Computed values

- Ca2Fe3CoSi2P2 (C2): MACE-MPA-0 (machine-learned potential) Hill shear modulus 78.00 GPa, Hill Young's modulus E_H 188.0 GPa, maximum zone-centre vibrational frequency of the computational cell 370.2 cm⁻¹, mixing enthalpy with respect to I4mm CaCo2SiP and I4mm CaFe2SiP -7.021 meV per atom, ν (Hill average) 0.205, isotropic aggregate V_P 6.634 km s⁻¹
- Cu2Ge (#225): PBEsol lowest ω_opt(Γ) (< 0 if imaginary) 149.0 cm⁻¹
- Ag3Al (#25): LDA (remark: doubtful: the k-mesh, or the interpolation on it, may be too coarse) D(E) averaged from about 0.2 eV below to about 0.2 eV above E_F 0.298 states/eV per atom
- β-beryllia: TM strong-absorption onset (α = 10 μm⁻¹) 7.936 eV, reflectance at 589 nm 7.210 %, optical constant n at 589 nm 1.734, optical constant k at λ = 589 nm 0.000, optical constant n at 193 nm 1.917, optical constant k at λ = 193 nm 0.000 [measured: BeO (bromellite (wurtzite type), P63mc): refractive index = 1.719 (at 589 nm)]